| crystal | space group | case | method | remark | result | observed |
|---|---|---|---|---|---|---|
| Cs4ZnCl6 | Im-3m, #229 | - | PET-MAD-S 1.6 (machine-learned potential) | - | lowest optical phonon frequency at Γ (imaginary shown as negative) 45.56 cm^-1 | - |
| In2AlAs3 | I-4m2, #119 | - | PET-OMat-S (machine-learned potential) | without LO-TO splitting | highest Γ-point phonon frequency 332 cm^-1 | - |
| HfZrSe3Te | P3m1, #156 | -0.5% equibiaxial strain in (0001) | r²SCAN+D3(BJ) | - | N(E) within ~0.2 eV of E_F 0.145 states/eV per atom; strain energy 0.563 meV atom⁻¹; average in-plane normal stress (+ tensile, − compressive) -0.649 GPa | - |
| boron nitride | P-6m2, #187 | input structure in space group P-6m2 | DFT-LDA | - | polycrystalline shear modulus in the Voigt-Reuss-Hill approximation 97.08 GPa; isotropic Young's modulus in the Voigt–Reuss–Hill (VRH) scheme 236.5 GPa; stiffness matrix element C11 907.8 GPa; stiffness matrix element C12 208.2 GPa; stiffness matrix element C13 -0.26 GPa | BN (cubic (c-BN), F-43m): shear modulus 405 GPa; BN (α, P63/mmc): Young's modulus 33.73 GPa (ceramic, 298 K, hot-pressed, perpendicular to pressing direction) |
| AuCu3-type ScIn3 | - | lattice fixed to that of YIn3 | DFT (PBEsol) | - | N(E) within ~0.2 eV of E_F 0.521 states/eV per atom; polarization-averaged intraband plasma energy 6.067 eV; direction-averaged ρλ 10.78 10⁻¹⁶ Ω m² | - |
| V3NbS4Se4 | P-6m2, #187 | - | DFT (PBE) | - | magnetic moment per atom 0.21 μB/atom | - |
| Hg3S2Te | P3m1 | on the lattice of Cd3S2Te | Stillinger-Weber (force field) | - | compression modulus 56 GPa | - |
| Ta2NbN3 | P-62m | -1.5% biaxial strain in the (0001) plane, other dimensions held | DFT (PBEsol) | - | theoretical E_gap 0.00 eV | - |